DFT results

Crystal & Space group & Case & Functional & Remark & Electron work function [eV] \\
\hline
tantalum cobalt nickel silicide TaCo2NiSi5 & P3m1 & (11-20) facet, film thickness 7.6 Å & BLYP & - & 4.39 \\
Mg3Hf2 & R-3m & (11-20) surface, 6.3 Å film & MS0 & - & 3.31 \\
Pd-Ni-In compound Pd6NiIn5 & Immm & (001) facet, film thickness 19.4 Å & r2SCAN+rVV10 & - & 4.51 \\
Sc-Ir-Sn compound Sc3Ir2Sn & P4/mmm & (101) facet, film thickness 9.0 Å & LDA & - & 3.88 \\
calcium antimonide CaSb & P63/mmc & (10-10) facet, film thickness 12.3 Å & LDA & doubtful & 3.23 \\
Ti-Ru-Zn compound Ti3RuZn2 & - & thin film exposing the (101) face, approximately 9 Å thick, {310} in cubic notation, with hafnium replacing the outermost titanium & HSE12s & doubtful & 3.70 \\
Ir-Rh compound IrRh3 & I4/mmm & (100) facet, film thickness 9.5 Å & rev-vdW-DF2 & - & 5.53 \\
Sr-Rh-Ga compound SrRhGa3 & I4mm & (100) facet, film thickness 10.8 Å & PBEsol & - & 3.69 \\